First-principles data

| Crystal | Symmetry | Functional | Theoretical band gap [eV] |
|---|---|---|---|
| AlN₃Y₂ | Immm, no. 71 | HISS | 2.2 |
| PSbSiZn | Cc, no. 9 | DD-r²SCANH | 1.5 |
| BaFScTe₂ | P4/mmm, no. 123 | WC | 0.0 |
| Sr2Zn2In2Al3Ga | C2 | r²SCAN+rVV10 | 0.0 |